B3LYP-D4/C-PCM with no outer waters gives [Cu(C$_5$H$_5$N)(H$_2$O)$_4$]2+ (solvent: water) (square pyramidal, doublet, ligand bound by 1 ring N; ligand, in any protonation state: pyridine) an O–H bond length of the H with the most positive partial charge of 0.973 Å, a zero-point vibrational energy (ZPVE) of 498.4 kJ/mol and a CN_Cu of 5.